First-principles data

HSE06 ΔSCF on r2SCAN geometries predicts that an O atom (neighbours Ga at 1.84 Å (which has 4 O), In at 2.07 Å (5 O), In at 2.17 Å (5 O)) in amorphous InGaZnO4 (cooled at 270 K/ps) (defect-free, quenched sample 1) (remark: not checked against measurements; a learned potential made the glass) has an oxygen 1s core-level binding energy minus its mean value in the film without defects of -0.08 eV.
r2SCAN ΔSCF on r2SCAN+rVV10 geometries predicts that an O atom (in OH; bonded to H, and to 2 Hf of the surface) of reacted acetic acid (split into C2H3O (on Hf and O) and OH (on Hf)) on clean m-HfO$_2$(001) (surface coverage 0.95 nm⁻²) (remark: not checked against measurements; the surface is metastable, as it has a lower form; other products may be lower) has a binding-energy shift ΔE$_b$ of the O 1s photoemission peak, taking O attached to both H and C in gas-phase AcOH as zero of -3.00 eV, an initial-state part of the O 1s shift (relative to O bonded to H and C in gaseous AcOH) of -0.86 eV and a final-state (screening) part of the O 1s shift (relative to O bonded to H and C in gaseous AcOH) of -2.14 eV.
r2SCAN ΔSCF predicts that an O atom (of a hydroxyl; neighbours Zn at 2.03 Å (which has 4 O), Zn at 2.05 Å (4 O), Zn at 2.17 Å (3 O); H at 0.966 Å; 0.97 Å from the defect) at an O vacancy holding two H (charge +2; as one H on metal and a hydroxyl; the missing O was bonded to 1 In, 2 Ga and 1 Zn; nearest metals Zn at 1.8 Å, In at 2.0 Å, Ga at 2.4 Å, Ga at 2.8 Å and Ga at 3.2 Å) in amorphous In-Ga-Zn oxide (In:Ga:Zn = 1:2:1) (remark: a learned potential made the glass; includes a lasting rearrangement of the glass; without the cell's charged background, about 0.2 eV higher per unit of positive charge) has an oxygen 1s core-level binding energy minus its mean value in the film without defects of 2.08 eV.
r2SCAN ΔSCF predicts that an O atom (neighbours In at 2.03 Å (which has 5 O), In at 2.21 Å (5 O), In at 2.29 Å (6 O), In at 2.29 Å (6 O); 2.66 Å from the defect) at an O vacancy holding one H (charge +1; as H on metal; the missing O was bonded to 4 In; nearest metals In at 1.9 Å, In at 2.2 Å, In at 2.3 Å, In at 2.5 Å and In at 3.7 Å) in amorphous form of In$_2$O$_3$ (remark: not checked against measurements; a learned potential made the glass; without the cell's charged background, about 0.2 eV higher per unit of positive charge) has an oxygen 1s core-level binding energy minus its mean value in the film without defects of 0.55 eV.
r2SCAN ΔSCF predicts that a random atom in amorphous gallium-zinc oxide (1:2 Ga:Zn) (without defects) (remark: not checked against measurements; a learned potential made the glass) has an O 1s chemical shift with respect to the average O 1s binding energy in the defect-free film, highest of 16 sites of 0.54 eV, a 1σ width of the O 1s core-level shift (CLS) distribution for 16 sites of 0.37 eV, an O 1s core-level binding energy shift relative to the O average in the defect-free film, averaged over the 3 sites bonded to 2 Ga and 2 Zn of 0.22 eV, an O 1s core-level binding energy shift relative to the O average in the defect-free film, averaged over the 4 sites bonded to 1 Ga and 2 Zn of -0.46 eV, an O 1s core-level binding energy shift relative to the O average in the defect-free film, averaged over the 5 sites bonded to 1 Ga and 3 Zn of 0.32 eV and a Zn 2p XPS binding-energy shift from the element's mean in the defect-free film (4-site average) of 0.12 eV.
r2SCAN ΔSCF on HSE06 geometries gives an O atom (bonded to 1 Si at 1.66 Å and 2 Hf at 2.06 to 2.32 Å; 2.9 Å from the defect's centre; 0.2 Å into the amorphous SiO2 from the interface) at interstitial O (charge -2; 0.6 Å into the amorphous SiO2 from the interface) in a stack of amorphous SiO$_2$ with an orthorhombic HfO$_2$(100) overlayer (remark: atoms' shifts narrowly missed their lab check; one small model of the interface) a XPS binding-energy shift of O 1s from the same atom's defect-free value of -0.54 eV.
LAK ΔSCF on r2SCAN geometries gives an O atom (neighbours In at 1.99 Å (which has 4 O), In at 2.05 Å (5 O), In at 2.13 Å (6 O); 2.01 Å from the defect) at an O vacancy (charge +2; the missing O was bonded to 3 In; nearest metals In at 2.2 Å, In at 2.3 Å, In at 2.3 Å, In at 3.6 Å and In at 3.6 Å) in amorphous In-Ga oxide (In:Ga = 3:1) (remark: not checked against measurements; a learned potential made the glass; without the cell's charged background, about 0.2 eV higher per unit of positive charge) an oxygen 1s core-level binding energy minus its mean value in the film without defects of 0.19 eV.
PBEsol ΔSCF on HSE06 geometries predicts that an O atom (bonded to 4 Zn at 1.93 to 2.28 Å; 1.4 Å into the amorphous InGaZn4O7 from the interface) in a stack of bilayer of a-Al$_2$O$_3$ on top of a-InGaZn$_4$O$_7$ (remark: atoms' shifts narrowly missed their lab check; one small model of the interface) has an E$_B$ − ⟨E$_B$⟩ for O 1s (average taken inside the amorphous InGaZn$_4$O$_7$) of -0.34 eV, an O 1s XPS shift (initial-state part, referenced to the average peak position inside the amorphous InGaZn$_4$O$_7$ film) of -0.44 eV and a final-state part of the O 1s CLS (vs. a-InGaZn$_4$O$_7$ interior mean) of 0.10 eV.
PBEsol ΔSCF on r2SCAN+rVV10 geometries gives an O atom (bonded to 2 H, and to Si of the surface; donating an H bond to O) of intact adsorbed H2O on surface of dried amorphous SiO$_2$, with exposed Si atoms under strain and 1.4 free OH per square nanometre (surface coverage 0.69 nm⁻²) (remark: not checked against measurements; one small patch, and a learned potential made the glass; the surface is metastable, as it has a lower form; at best metastable, as a reacted form is lower) a ΔE$_B$(O 1s) relative to O bound to 2 H in H$_2$O(g) of 1.63 eV.
HSE06 ΔSCF on HSE06+D3(BJ) geometries predicts that an O atom (bonded to 2 Hf at 1.93 to 1.99 Å with an angle of 109°; 0.0 Å from the defect's centre; 1.5 Å into the amorphous HfO2 from the interface) at an O dangling bond (backed by two Hf) (charge -1; 1.5 Å into the amorphous HfO2 from the interface) in a stack of amorphous HfO$_2$/monolayer WSe$_2$ stack (remark: atoms' shifts narrowly missed their lab check; one small model of the interface) has an O 1s core-electron binding energy shift (ΔCEBE), zeroed at the interior average of the amorphous HfO$_2$ film without the defect of -1.24 eV.
r2SCAN ΔSCF gives an O atom (neighbours Zn at 1.95 Å (which has 4 O), Zn at 1.97 Å (4 O), Zn at 1.99 Å (2 O), Zn at 2.01 Å (3 O); 2.48 Å from the defect) at an O vacancy holding one H (charge -1; as H on metal; the missing O was bonded to 1 In and 3 Zn; nearest metals Zn at 1.6 Å, Zn at 1.8 Å, In at 2.0 Å, Zn at 2.1 Å and Zn at 3.5 Å) in amorphous InGaZnO_x (In/Ga/Zn molar ratio 1/1/4) (remark: not checked against measurements; a learned potential made the glass; it may ionize in a larger cell; metals trap two of the electrons, and in HSE06 such forms are almost never as stable as charge +1; without the cell's charged background, about 0.2 eV higher per unit of positive charge) an oxygen 1s core-level binding energy minus its mean value in the film without defects of -0.05 eV.
LAK ΔSCF on r2SCAN geometries gives an O atom (neighbours In at 2.15 Å (which has 6 O), In at 2.19 Å (6 O), In at 2.25 Å (6 O), In at 2.27 Å (6 O)) in amorphous InGaZnO_x (In/Ga/Zn molar ratio 2/1/1) (pristine structure from quench run 3) (remark: not checked against measurements; a learned potential made the glass) an oxygen 1s core-level binding energy minus its mean value in the film without defects of -0.30 eV.